We ran DFT-PBEsol on grain-boundary S in bcc W, S3 (112)[1-10] symmetric tilt boundary (one solute atom per 0.74 nm²) (remark: only its sign in r2SCAN was checked against measurements) and found that its Rice-Wang change in the work of separation per solute atom (negative if embrittling) (solute left where the cleavage finds it) is -3.42 eV.
We ran LAK on r²SCAN geometries on a Ga atom (bonded to 5 O at 1.90 to 2.01 Å) in amorphous Ga-Zn oxide (Ga:Zn = 5:1) (defect-free, quenched sample 8) (remark: such values missed their lab check; a learned potential made the glass) and found that its quadrupole coupling C_Q of ⁷¹Ga is 6.6 MHz.
We ran DFT-r2SCAN on an As dangling bond (backed by three Ga) near the interface of HfO2 on GaAs(110) (1.2 Å into the GaAs from interface 2, the lower (110) face of GaAs against HfO2, total charge 0, reaction: As• + H2O → As-OH + H) (remark: one path at one site in one model; the released atom ends up bonded, not free; an end point may not be fully relaxed; the end is hardly a minimum; the climb out of an intermediate well exceeds this barrier; more than one step, with one saddle converged; not checked against measurements) and found that its reverse barrier is 0.00 eV.
When tin-site beryllium in rutile tin dioxide (P42/mnm) (charge -2, Be relaxed off the site, no free-carrier scattering, 1e20 defects/cm³, averaged over directions) is calculated with PBEsol (partly with r²SCAN force constants) + T-matrix and Boltzmann transport (remark: the same calculation in r2SCAN missed its lab check on dopants that give free carriers; the defect's scattering is probably a little low), the reduction of the lattice thermal conductivity at 300 K is 42 % and the added thermal resistivity at 300 K is 19 m K/kW.
We ran LAK on r²SCAN geometries on ZnO (space group P63mc) doped with 1.2×10²¹ cm⁻³ Re (2.78% of the Zn sublattice) (periodic array of neutral dopants, at the undoped r2SCAN lattice, site symmetry 1, no spin-orbit coupling) (remark: not checked against measurements; another form is close in energy, and other methods may prefer it) and found that its calculated mean energy of the minority-spin impurity band in the gap (above the valence band edge) is 1.43 eV, its calculated bottom of the minority-spin impurity band in the gap (above the valence band edge) is 1.02 eV, its calculated top of the minority-spin impurity band in the gap (above the valence band edge) is 1.54 eV, its filling of the minority-spin impurity band in the gap is 100 %, its share on Re of the minority-spin impurity band in the gap is 26 % and its share on Re's neighbors of the minority-spin impurity band in the gap is 16 %.
When an F atom (bonded to Si of the surface; F-surface Si 1.60 Å) of reacted ClF3 (split into Cl (on Si), 2 × F (on Si) and Cl2FSi (with Cl2Si from the slab, with no bond to the surface)) on Cl/Si(111) (1 ML, one Cl on each top Si) (coverage 0.87 per nm²) is calculated with PBEsol ΔSCF on r²SCAN+rVV10 geometries (remark: not checked against measurements; other products may be lower), the core-level F 1s binding-energy shift (relative to F bonded to Cl in gaseous ClF3, a mean over 3 such atoms) is -2.38 eV.
We ran PBEsol on rescaled r²SCAN geometries on N bound to the Ni vacancy in trinickel aluminide (Ni3Al) (Pm-3m) (N next to 5 Ni, including the vacancy's formation, N taken from NH3 with release of H2, removed Ni referred to the pure element) (remark: not checked against measurements; run without spin, though r2SCAN would give the crystal moments) and found that its solution energy (without zero-point energy) is 1.94 eV and its solution energy (with zero-point energy from r2SCAN) is 1.54 eV.
We ran r²SCAN+rVV10 on the reaction Ni(CO)4 → Ni(CO)3* + CO* (dissociative adsorption) on uncovered Al(111) surface (1.10 nm² cell) (remark: not checked against measurements) and found that its adsorption energy before reaction (negative if bound) is -0.49 eV, its reaction energy (from the separated reactants to the product) is -0.83 eV and its reaction energy (from the separated reactants to the product, at the best site found) is -0.90 eV.
When gaseous Y(MeCp) (name: (methylcyclopentadienyl)yttrium) is calculated with binary-encounter-Bethe (BEB) theory on G0W0 levels//ωB97X-D3(BJ) (remark: not checked against measurements; a ground state's spin is unsure), the electron-impact ionization rate coefficient (Maxwellian electrons, kT = 2 eV) is 5.8e-15 m³/s, the electron-impact ionization rate coefficient (Maxwellian electrons, kT = 3 eV) is 2.1e-14 m³/s, the electron-impact ionization rate coefficient (Maxwellian electrons, kT = 5 eV) is 6.9e-14 m³/s and the electron-impact ionization rate coefficient (Maxwellian electrons, kT = 10 eV) is 2.2e-13 m³/s.
We ran r²SCAN-D4/SMD//B3LYP-D4 with 12 explicit outer waters on the aqueous equilibrium [Hf(OH)4(H2O)2] + C6H9NO6 ⇌ [Hf(C6H6NO6)(OH)(H2O)3] + 2 H2O (ligand, in any protonation state: nitrilotriacetate) (remark: not checked against measurements, and ωB97M-V/SMD's mean absolute error on binding constants is 2.5 log units; a structure keeps a stray imaginary mode) and found that its log10 of the equilibrium constant at 25 °C is 14.8.
We ran DFT-PBEsol on the band of the antisymmetric deformation of CH3 bonded to Si (6 modes per cell) at the reacting site before the step O-SiMe3* + ZrCp(NMe2)3 → O-Zr(C5H5)(NMe2)2* + SiMe3(NMe2) (earlier: SiMe3(NMe2) binds at O-H and loses NMe2 as HNMe2) on α-cristobalite SiO2(101) with 4.9 single silanols per nm² (1.6 nm² cell) (remark: such values missed their lab check in r2SCAN+rVV10) and found that its harmonic wavenumber (intensity-weighted mean) is 1388 cm-1.
We ran harmonic transition-state theory on rev-vdW-DF2 on the reaction Ni(CH2CHCH2)(Cp)* → Ni(CH2CCH2)(Cp)* + H* on Ni-terminated δ-Ni2Si(100) (axes b < a < c) precovered with 3.8 Cl per nm² (1.05 nm² cell) (remark: this method missed its lab check on clean surfaces' barriers; the layer rearranges into a higher form than its reference, and a lower one may exist; may be too fast, as any rise to the separated fragments isn't counted) and found that its log10 of the forward rate constant in s⁻¹ (200 °C) is -0.1, its log10 of the forward rate constant in s⁻¹ (300 °C) is 2.2, its log10 of the forward rate constant in s⁻¹ (400 °C) is 3.9 and its log10 of the reaction probability per collision from the gas (300 °C, if the layer doesn't block it) is 0.0.